DFT results

compound & symmetry & method & formation energy [eV/atom] \\
\hline
cubic KSb$_{2}$ & Fd$\bar{3}$m & GGA-PBE & -0.28 \\
trigonal Li$_{2}$CuBr$_{2}$Cl & P$\bar{3}$m1 & r²SCAN+rVV10 & -1.34 \\
triclinic LuHfO$_{3}$F & P$\bar{1}$ & r²SCAN & -3.93 \\
tetragonal KCu$_{4}$AuS$_{2}$ & P4/mmm & r²SCAN & -0.39 \\
IrI₄F₂ & I4/mmm & rev-vdW-DF2 & -0.60 \\
orthorhombic AgSrO$_{2}$ & Cmcm & r²SCAN+rVV10 & -1.64 \\
hexagonal Ba$_{3}$Sr$_{2}$In$_{5}$Bi & P$\bar{6}$m2 & r²SCAN & -0.66 \\
trigonal VS$_{2}$ (vanadium disulfide) & P$\bar{3}$m1 & GGA-PBEsol & -0.95 \\
orthorhombic Na$_{2}$SiN$_{2}$ & Pbcn & r²SCAN & -0.78 \\
tetragonal MgZnSe$_{2}$ & P$\bar{4}$m2 & r²SCAN+rVV10 & -1.12 \\
rhombohedral Na$_{2}$ZnAlH$_{2}$ & R3m & r²SCAN & -0.09 \\
LaBiOS2 & P4/nmm & r²SCAN & -1.96 \\